{"formula": "amorphous SiO2 with 4.1 OH groups per square nanometer", "case": "reaction O-H* + SiMe3(OEt) → O-SiMe2(OEt)* + CH4 (first ligand exchange), 1.45 nm² cell", "xc": "HSE06-D3(BJ)//r²SCAN+rVV10", "remark": "not checked against measurements; one patch of a glass that a learned potential made", "adsorption energy before reaction (negative if bound) [eV]": -1.16, "reaction energy (from the separated reactants to the separated products) [eV]": -1.68, "reaction energy (from the separated reactants to the separated products, at the best site found) [eV]": -2.20, "reaction energy (from the separated reactants to the adsorbed products, before desorption) [eV]": -1.82, "desorption energy of the gaseous product [eV]": 0.14}
{"formula": "chlorine-passivated Si(100)-2×1 surface with one chlorine atom on each dimer atom", "case": "etch step (*Si)2(*SiCl)Si• + CHF3(g) → (*Si)2(*SiCl)SiF + CHF2(g) (the dangling bond taking F from CHF3), 1.18 nm² cell", "xc": "HSE06-D3(BJ)//r²SCAN+rVV10 with a CCSD(T) cluster correction", "remark": "not checked against measurements", "adsorption energy before reaction (negative if bound) [eV]": -0.15, "reaction energy (from the separated reactants to the separated products) [eV]": -0.24, "reaction energy (from the separated reactants to the adsorbed products, before desorption) [eV]": -0.35, "desorption energy of the gaseous product [eV]": 0.11}
{"formula": "NH2/NH-terminated a-Si3N4 (4.3 NH2 nm⁻², 4.3 NH nm⁻²)", "case": "etch step (*N)3SiF + HF(g) → (*N)2SiF2 + *NH (HF breaking the Si-N back bond), at the Si that starts bonded to F at 1.61, N at 1.74, N at 1.74 and N at 1.75 Å, whose 1.75 Å bond breaks, 1.16 nm² cell", "xc": "rev-vdW-DF2//r²SCAN+rVV10", "remark": "not checked against measurements; one patch of a glass that a learned potential made; one site of one small amorphous model; the surface is metastable, as it has a lower form", "adsorption energy before reaction (negative if bound) [eV]": -0.63, "reaction energy (from the separated reactants to the product, at the best site found) [eV]": -1.03}
{"formula": "bare CuO(111)", "case": "ligand transfer O* + Hhfac → O-H* + hfac*, which hands hfac to a top Cu atom (originally bonded to 3 O), 1.39 nm² cell", "xc": "RPBE//r²SCAN+rVV10", "remark": "not checked against measurements; its electronic state is in doubt; r2SCAN+rVV10 distorts this crystal's cell", "adsorption energy before reaction (negative if bound) [eV]": 0.82, "reaction energy (from the separated reactants to the product) [eV]": -0.29}
{"formula": "otherwise H-covered Si(110)", "case": "reaction GeH4(g) → GeH3* + H* (dissociative adsorption) at two bonded surface atoms (bare Ge and bare Ge), 1.25 nm² cell", "xc": "RPBE//r²SCAN+rVV10", "remark": "not checked against measurements", "adsorption energy before reaction (negative if bound) [eV]": 0.17, "reaction energy (from the separated reactants to the product) [eV]": -1.05}
{"formula": "hydroxylated m-HfO2(-111) (2.3 terminal OH nm⁻², 2.3 bridging OH nm⁻²)", "case": "reaction O-H* + Hf(NEt2)4 → O-Hf(NEt2)3* + HNEt2 (first ligand exchange), 1.31 nm² cell", "xc": "HSE06-D3(BJ)//r²SCAN+rVV10", "remark": "not checked against measurements", "adsorption energy before reaction (negative if bound) [eV]": -2.31, "reaction energy (from the separated reactants to the separated products) [eV]": -2.84, "reaction energy (from the separated reactants to the separated products, at the best site found) [eV]": -3.21, "reaction energy (from the separated reactants to the adsorbed products, before desorption) [eV]": -2.50}
{"formula": "clean mixed-dimer InP(001)-(2×4) surface", "case": "reaction Sb(CH3)3(g) → Sb(CH3)2* + CH3* (dissociative adsorption; Sb(CH3)2 goes to the In atom and CH3 to the P atom) at the two atoms of one dimer (bare In and bare P), 2.77 nm² cell", "xc": "r²SCAN+rVV10", "remark": "not checked against measurements", "adsorption energy before reaction (negative if bound) [eV]": -0.82, "reaction energy (from the separated reactants to the product) [eV]": -1.16}
{"formula": "otherwise hydrogen-covered germanium (001)-(2×1) surface", "case": "reaction GeCl2(g) → GeCl2* (addition to dangling bonds; the Ge atom bridges the two sites) at the two atoms of one dimer (bare Ge and bare Ge), 2.56 nm² cell", "xc": "HSE06-D3(BJ)//r²SCAN+rVV10", "remark": "not checked against measurements; one of the step's bonds has already formed", "adsorption energy before reaction (negative if bound) [eV]": -1.41}
{"formula": "amorphous HfF4 model", "case": "ligand transfer F* + Al(CH3)3 → CH3* + AlF(CH3)2, which hands CH3 to a top Hf atom (originally bonded to 6 F), 1.39 nm² cell", "xc": "RPBE//r²SCAN+rVV10", "remark": "not checked against measurements; one site of one small amorphous model", "adsorption energy before reaction (negative if bound) [eV]": -0.32, "reaction energy (from the separated reactants to the separated products) [eV]": 0.15, "reaction energy (from the separated reactants to the adsorbed products, before desorption) [eV]": -0.50, "desorption energy of the gaseous product [eV]": 0.64}
{"formula": "bare alpha-Al2O3(0001)", "case": "etch step CHF3(g) → CF2 (near the surface, with no covalent bond to it) + F (on 1 Al) + H (on 1 O) (CHF3 breaking its C-F bond), 1.37 nm² cell", "xc": "rev-vdW-DF2//r²SCAN+rVV10", "remark": "not checked against measurements", "adsorption energy before reaction (negative if bound) [eV]": -0.68, "reaction energy (from the separated reactants to the product) [eV]": -0.16}
{"formula": "otherwise H-terminated 4H-SiC(000-1) with bilayer steps", "case": "reaction AlCl3(g) → AlCl2* + Cl* (dissociative adsorption; AlCl2 goes to the C atom and Cl to the Si atom) at an atom of a step's edge and the lower terrace's nearest (bare Si and bare C), 2.62 nm² cell", "xc": "rev-vdW-DF2//r²SCAN+rVV10", "remark": "not checked against measurements", "adsorption energy before reaction (negative if bound) [eV]": -3.34}
{"formula": "hydroxylated monoclinic ZrO2(-111) with 4.5 bridging OH/nm²", "case": "reaction O-H* + ZrCp(NMe2)3 → O-Zr(C5H5)(NMe2)2* + HNMe2 (first ligand exchange), 1.33 nm² cell", "xc": "rev-vdW-DF2//r²SCAN+rVV10", "remark": "not checked against measurements; a more strongly bound state lies off this path", "adsorption energy before reaction (negative if bound) [eV]": -1.03}